First-principles data

1. Ga₂O₃ glass, reaction Ga-O + H2S → Ga-SH + H-O of one molecule with one Ga-O bond, for cleavage of one 1.91 Å bond selected for a low transition-state energy, where the attacked Ga has 5 O neighbors and the departing O has 3 Ga neighbors, with angles of 120° and 121° to the bond at that O: transition-state theory on r²SCAN+rVV10 (remark: not checked against measurements; a learned potential made the glass; other bonds change too; the search is unsure in glasses with a metal; rough, as the saddle's unstable mode wasn't resolved; the attacked bond doesn't fully break; no tunnelling or back reaction) decadic logarithm of the rate coefficient in s⁻¹ for a molecule in the site neighbouring the bond at 400 °C 7.8, log10 per-bond rate (s⁻¹, equilibrated with 1 bar of gas, 400 °C) -0.6, decadic logarithm of the rate coefficient in s⁻¹ for a molecule in the site neighbouring the bond at 900 °C 9.8, log10 per-bond rate (s⁻¹, equilibrated with 1 bar of gas, 900 °C) 1.6
2. otherwise clean InN(10-10), reaction CH3* + H* → CH4(g) (recombinative desorption) at two bonded surface atoms (In-CH3 and N-H), 1.61 nm² cell: HSE06-D3(BJ)//r²SCAN+rVV10 (remark: not checked against measurements) overall reaction energy, products separated 1.72 eV, reaction energy to the adsorbed products, before desorption 1.43 eV, desorption energy of the gaseous product 0.29 eV
3. reaction Si2Cl6* → 2 SiCl3* on Si-terminated PtSi(011) (axes b < a < c) precovered with 15.8 Si per nm², surface cell area 1.58 nm²: harmonic transition-state theory on optB88-vdW//rev-vdW-DF2 (remark: the same calculation in rev-vdW-DF2 missed its lab check on clean surfaces' barriers; the search may have missed a lower arrangement of the layer; DFT didn't follow the whole path; may be too fast, as any rise to the separated fragments isn't counted) log10 k_f(200 °C) in s⁻¹ 5.6, log10 k_f(300 °C) in s⁻¹ 6.8, log10 k_f(400 °C) in s⁻¹ 7.6, log10 of the reactive uptake coefficient per gas-surface collision at T = 300 °C -4.0
4. polar Pca2_1 Hf₀.₅Zr₀.₅O₂(001) slab between the Ta faces of two TaN(111) electrodes shorted together, 8 cation planes thick, ordered alloy, rock-salt TaN strained to fit the film, abrupt single-domain model, polarization counted from cubic fluorite, with 1/2 O removed and 1/2 N added for each outermost cation at its top interface, polarized away from the top interface: r²SCAN+rVV10 (remark: not checked against measurements; an electrode reconstructed; an electrode reconstructed in the reference capacitor) top-contact Schottky barrier for electrons minus that of the stoichiometric contact 0.34 eV
5. monoclinic HfO₂(001) hydroxylated to 7.6 bridged OH groups/nm², Mo atom (bonded to 6 F, and to O of the surface) of intact adsorbed MoF6, adsorption density 0.95 nm⁻²: r²SCAN ΔSCF on r²SCAN+rVV10 geometries (remark: not checked against measurements; at best metastable, as a reacted form is lower; less sure for a transition metal in a compound) Mo 3d5/2 binding-energy shift excluding final-state relaxation, relative to Mo coordinated to 6 F in gaseous MoF₆ -1.48 eV
6. gas-phase dissociative ionization e⁻ + ScCl3(PMe3) → ScCl3 + PMe3⁺ + 2 e⁻: ωB97M-V//ωB97X-D3(BJ) (remark: not checked against measurements) thermodynamic threshold (T = 0 K) 9.34 eV
7. TiN(111), with a full layer of O in the places of the next N, and H on one O in three, band of the bend of OH bonded to three Ti (the lower in wavenumber of 2 such; 5 modes per cell), 0.9 nm² cell: r²SCAN+rVV10 (remark: not checked against measurements; an idealized termination) per-cell infrared absorption intensity for light polarized normal to the surface 0.0 km/mol
8. Mn(C₉H₉S)(CO)₃ crystal, molecular solid, P21/m, 2 f.u. per primitive cell: r²SCAN+rVV10//rev-vdW-DF2 (remark: the same calculation in rev-vdW-DF2 missed its lab check on differences between like compounds) electronic energy change on sublimation (no vibrational terms) 117.4 kJ mol⁻¹, sublimation enthalpy ΔH_sub at 298 K 112.2 kJ mol⁻¹
9. wurtzite-structure GaN containing 8.33 at.% magnesium and 8.33 at.% titanium relative to total cations, 0% biaxially strained (0001) film, disorder represented by a single Ga₄₀Mg₄Ti₄N₄₈ SQS, concerted polarization flip through the flat-layered hexagonal structure: HSE06 on r²SCAN+rVV10 geometries calculated electronic band gap (at the transition state) 2.90 eV
10. LaCl3(10-10), reaction La* + 3 Cl* + CH3OH(g) → La vacancy + LaCl2(OCH3)(g) + HCl(g) at a top La atom (originally bonded to 8 Cl), 1.96 nm² cell: RPBE//r²SCAN+rVV10 (remark: r2SCAN+rVV10 missed its lab check on which materials etch) energy of the overall reaction per atom removed 2.61 eV
11. the aqueous cleavage of the Si-N bond of Si(NH2)(OH)2-N(SiH3)2 (a cluster model of silicon nitride) by H2PO4⁻, 3 further explicit waters, etchant at 1 mol/L, associative path: r²SCAN-D4/SMD//B3LYP-D4 (remark: this method missed its lab check; probably overstates the barrier, as another protonated group would leave first; ωB97M-V's Si-N barriers are far below those from measured etch rates) Gibbs free energy barrier at 25 °C (largest rise from the reactants or any preceding minimum) 34.2 kJ mol⁻¹, per-bond log10 TST rate (rate in s⁻¹) for 1 M etchant at T = 25 °C 6.8
12. porous organosilicate glass (SiCOH) with two methyl groups to three Si (modelled as Si27C18O45H54), reaction Si-O + CH3OH → Si-OCH3 + H-O of one molecule with one Si-O bond, at one 1.62 Å bond picked as typical, with the attacked Si bonded to 3 O and 1 C, and the leaving O to 2 Si at an angle of 139° to the bond: r²SCAN+rVV10 (remark: this method missed its lab check on reaction energies; the glass is a bond-switching model) E(product) − E(empty glass) − E(free molecule) 0.08 eV
13. gas-phase formation of HfHI₃ and GeH₃I from HfI₄ and GeH₄ via ligand exchange: CCSD(T)//ωB97X-D3(BJ) (remark: not checked against measurements; the saddle lies below the separated products; its basis overbinds saddles with such heavy atoms, so the barrier is probably too low) activation enthalpy at 298 K relative to the separated reactants on the singlet surface 120.7 kJ mol⁻¹
14. rutile (titanium dioxide), Pt_Ti center, total magnetic moment 2 μB for q = +2 and 1 μB for q = +1: DD-r²SCAN (remark: the spin is unsure; depends on the cell's size; such values missed their lab check) Franck–Condon relaxation energy in charge state +2 after a vertical transition from charge state +1 0.66 eV, S (q = +2, from the q = +1 geometry) 16, effective vibrational quantum ħΩ at charge +2 along the generalized coordinate Q between charge states +2 and +1 30 meV, Franck–Condon relaxation energy in charge state +1 after a vertical transition from charge state +2 0.91 eV, S (q = +1, from the q = +2 geometry) 22, effective vibrational quantum ħΩ at charge +1 along the generalized coordinate Q between charge states +2 and +1 34 meV
15. dissociation of adsorbed CH₃NC(CH₂)NCH₂ into adsorbed CH₃NC(CH₂)N and CH₂ on Al/Cu-terminated η2-CuAl(001) (axis setting b < c < a): harmonic transition-state theory on optB88-vdW//rev-vdW-DF2 (remark: the same calculation in rev-vdW-DF2 missed its lab check on barriers) log10 k_f(200 °C) in s⁻¹ -1.4, log10 k_f(300 °C) in s⁻¹ 1.2, log10 k_f(400 °C) in s⁻¹ 3.0, log10 of the backward rate constant in site⁻¹ s⁻¹ at 300 °C and unit coverages -7.4
16. aqueous [Sb(C2O4)(OH)4]⁻, octahedral, singlet, ligand bound by 2 carboxyl O; ligand, in any protonation state: oxalate: B3LYP-D4/C-PCM with no outer waters O–H bond length for the most positively charged H 0.972 Å, E_ZPE 208.7 kJ mol⁻¹, coordination number of antimony 6